First-principles data

* H-terminated Si(001)-(2×1) under +3.0% in-plane strain, neutral Ga atom on Si's site, 2.51 nm² supercell: rev-vdW-DF2//r2SCAN+rVV10 (remark: r2SCAN+rVV10 missed its lab check) segregation energy from the ninth to the sixth atomic layer, negative if favourable 0.00 eV, segregation energy from the ninth atomic layer to the top atomic layer, with that site's H gone to the gas as ½ H2 (negative if favourable) -0.18 eV
* SiOCN glass (H atomic fraction 11%, model stoichiometry Si40O40N18C10H14), one N2 molecule, at one cell's bottleneck, in a ring of 9 Si, 2 C, 4 N and 3 O atoms, centred 1.93 Å from the nearest atom of the undisturbed glass, closest contact N to H 2.42 Å, at the transition state: r2SCAN+rVV10 (remark: the glass is a bond-switching model; for the intact gas, which may also react with the glass) total Bader charge of the molecule -0.06 e, intramolecular bond length 1.115 angstrom, largest atomic displacement u_max (glass atoms only) 1.28 angstrom, glass strain energy 0.43 eV
* amorphous-phase Si4O5N2, reaction Si-N + HF → Si-F + H-N of one molecule with one Si-N bond, attack at Si bearing 2 O and 2 N, one 1.73 Å bond chosen as representative, leaving N attached to 3 Si with its other bonds 131° and 131° from it: PBE0-D3(BJ) on r2SCAN+rVV10 geometries (remark: barely checked against measurements; a learned potential made the glass; probably about 0.2 eV too low, to judge by coupled cluster on molecules; the highest of 2 saddles; the attacked bond doesn't fully break; a higher saddle may lie on the way) E(TS) − E(free molecule) − E(empty glass) 0.89 eV, barrier height from the molecule's lowest-energy configuration adjacent to the bond 1.31 eV
* decomposition of adsorbed MoO(C6H6) to adsorbed MoO and adsorbed C6H6 on the Mo(111) surface: rev-vdW-DF2 (remark: this method missed its lab check; no saddle, as the path falls straight to the products) Ea along the proposed path (from the adsorbed reactant) 0.68 eV
* surface dissociation step CH2C(NH)NH2* + * → CH2C(N)NH2* + H* on Ni/Si-terminated NiSi(111): RPBE//rev-vdW-DF2 (remark: not checked against measurements) surface reaction energy ΔE, each adsorbate in its own cell -0.39 eV
* aqueous-phase oxidation of GeF3-SiH3 (a cluster representing SiGe) at the Ge-Si bond by the HO2⁻ ion, 3 extra explicit H2O, [etchant] = 1 M, multistep oxidation pathway: ωB97M-V/C-PCM//B3LYP-D4 (remark: this method missed its lab check; no saddle was found, so a constrained structure stands in for it; in ωB97M-V/SMD it lies below a neighboring minimum, so is no barrier from that side) Gibbs energy of the first transition state relative to the separated reactants (Si-O forms and Ge-Si breaks, 25 °C) 4.6 kJ/mol
* wurtzite-type AlN with zinc substituted on 25% and tantalum on 12.5% of the cation sites, σ = 0, single SQS configuration, Al30Zn12Ta6N48: HSE06 hybrid DFT ε⊥^S (static, E ⊥ c) 9.47, static dielectric constant parallel to c at constant strain, ε∥^S 11.99
* HfO2, O primary knock-on atom (PKA), monoclinic baddeleyite structure, axes a < b < c, β = 99°, bonded to 3 Hf, 192-atom cell at 0 K, kicked along [-1 -0.35 0.36], 68° from pointing at a bonded neighbour, on a line that passes 0.8 Å from the Hf atom 3.5 Å ahead, one trajectory after a recoil of 35.7 eV: r2SCAN molecular dynamics final number of hafnium vacancies (V_Hf) 0.00, final number of oxygen vacancies (V_O) 1, final N_int + N_off-site + N_antisite 1, number of atoms relocated to another lattice site of their own species 1, final PKA distance d_final from its starting site 3.6 angstrom
* amorphous In-Ga-Zn-O (In:Ga:Zn = 1:3:2), O atom (neighbours Ga at 1.87 Å (which has 4 O), Ga at 1.88 Å (4 O), Ga at 2.04 Å (5 O)), undefected host, quenched structure no. 2, broadening width 1 eV, energies corrected to reproduce the experimental peak in ZnO: r2SCAN with a full core hole (remark: not checked against measurements; a learned potential made the glass) O K-edge absorption cross section at the 1st of 2 peaks 1.61 Mb, oxygen K-edge photoabsorption cross section at peak 2 of 2 0.48 Mb
* gas-phase dissociative electron attachment e⁻ + NEtMe2 → NEtMe + CH3⁻, parent molecule: ethyldimethylamine: PBE0-D3(BJ)//ωB97X-D3(BJ) (remark: not checked against measurements) thermodynamic threshold energy at 0 K 3.19 eV
* F/α-cristobalite SiO2(101) at a coverage of 4.9 nm⁻², etch step (*O)SiF3 + HF(g) + H2O(g) → *OH + H2O(g) + SiF4(g) (HF breaking the last Si-O back bond, with H2O as the proton's relay; once the site has reacted with 2 HF), cell area 1.63 nm²: r2SCAN+rVV10 (remark: this method missed its lab check on barriers; a higher saddle may lie on the way; the saddle covers only a later part of the step; the saddle covers only part of the step) reverse barrier from the adsorbed products 0.65 eV
* reaction Ru(EtCp)2(g) + 14 HCOOH(g) → Ru(s) + 28 CO(g) + 23 H2(g): rev-vdW-DF2 (remark: this method missed its lab check, putting depositions too far uphill) electronic energy of reaction 35.38 eV, reaction Gibbs energy at 200 °C with all gaseous species at partial pressures of 1 bar 5.43 eV, reaction Gibbs energy at 300 °C with all gaseous species at partial pressures of 1 bar 0.44 eV, reaction Gibbs energy at 400 °C with all gaseous species at partial pressures of 1 bar -4.58 eV
* bare W(110) slab, reaction Mo(CO)6 → Mo(CO)5* + CO* at a full inhibitor layer of thiophene (bound by thiophene → C4H4S*; 2.7 per nm²), less one molecule per cell,, supercell area 1.48 nm², p_gas = 10 Pa: transition-state theory on rev-vdW-DF2//r2SCAN+rVV10 (remark: not checked against measurements; an upper limit; with estimated vibrations) log10 of the probability of reaction per gas-surface collision at 250 °C 0.0
* Cl adatom on Si-terminated CoSi2(111): detailed balance with unit sticking on rev-vdW-DF2 (remark: this method missed its lab check on binding energies) log10 k_des(200 °C) in s⁻¹ -19.5, log10 k_des(300 °C) in s⁻¹ -13.6, log10 k_des(400 °C) in s⁻¹ -9.5
* the reactant complex of the gas-phase reaction Hf(N(CH3)2)4 + Si(OH)(NH2)3 → Hf(OSi(NH2)3)(N(CH3)2)3 + HN(CH3)2, singlet; second reactant: a molecular model of a silanol on nitride; surface modeled: silicon nitride: PW6B95-D3(BJ)//ωB97X-D3(BJ) (remark: not checked against measurements) 298 K enthalpy referenced to the isolated reactants -60.4 kJ mol⁻¹
* gas-phase reaction AlMeCl2(py) → AlMeCl2 + pyridine, py: pyridine: r2SCAN-D4//PBE0-D3(BJ) (remark: this method missed its lab check) bond dissociation energy at 298 K (as an enthalpy) 147.7 kJ mol⁻¹
* alpha-Al2O3, N–C complex (NO–CO), charge +2, spin 1/2, about C1 symmetry, nucleus: O with 1 C at 1.49 Å and 3 Al at 1.87 to 2.09 Å, 1.49 Å from the atom with the most spin: PBEsol on HSE06 geometries ¹⁷O isotropic hyperfine coupling constant -2.73 MHz, ¹⁷O axial hyperfine parameter b with A∥ = a + 2b -9.85 MHz, quadrupolar coupling constant χ of oxygen-17 -7.21 MHz, spin density integrated over the atom's Voronoi cell 0.054 electrons
* dissociation of adsorbed RuCl2(CO)3 into adsorbed RuCl2(CO)2 and CO on the Al-terminated RuAl(100) surface: rev-vdW-DF2 (remark: it probably has a faster way to split) Ru-C bond length in the transition state (breaking bond) 2.59 angstrom, imaginary frequency of the transition state (magnitude, rigid slab) 62 cm⁻¹, transition-state net Bader charge of the adsorbate -2.93 e, zero-point energy contribution to the forward activation barrier -0.02 eV
* CH3Br(ads) on NbSi2(10-12) with Si termination: RPBE//rev-vdW-DF2 (remark: the same calculation in rev-vdW-DF2 missed its lab check) energy of adsorption (negative = exothermic) 0.06 eV, reaction energy to form it from the gases CH4, HBr and H2 0.90 eV
* the gas-phase dissociative electron attachment e⁻ + Mo(C2H4)(CO)3 → Mo(CO)3⁻ + C2H4: B2GP-PLYP-D3(BJ)//ωB97X-D3(BJ) (remark: not checked against measurements) thermodynamic threshold energy at 0 K 0.01 eV
* α-Sb2Te3, Ta substituting for Sb (TaSb): DD-RSH-CAM (remark: a further charge may be stable; this method missed its lab check) minimum stable charge state 0.00 e
* one added water molecule (whole or as two hydroxyls) in amorphous Ga-Zn oxide (Ga:Zn = 5:1), at a site beside a void where it rests at charge 0 as two hydroxyls, with O bonded to Ga at 1.91 Å, Zn at 2.08 Å, and O bonded to Ga at 1.95 Å, Zn at 2.08 Å, Ga at 2.09 Å: DD-PBE0 (remark: a learned potential made the glass; not checked against measurements, and a related check on crystals missed; one site in one model) energy change on splitting the molecule into two hydroxyl groups -0.45 eV
* gas-phase dissociative electron attachment e⁻ + GeMe3(OtBu) → GeMe3⁻ + OtBu: r2SCAN-D4//ωB97X-D3(BJ) (remark: not checked against measurements) thermodynamic threshold energy at 0 K 2.64 eV
* Sc3SnB in Pm-3m, r2SCAN structure: HSE06 + Boltzmann transport with a constant relaxation time (remark: the same calculation in r2SCAN missed its lab check on Hall coefficients for a constant mean free path; the mean Hall coefficient's sign depends on the scattering that is assumed) ordinary low-field Hall coefficient RH at 295 K (negative for electrons) -35.0 ×10⁻¹⁰ m³/C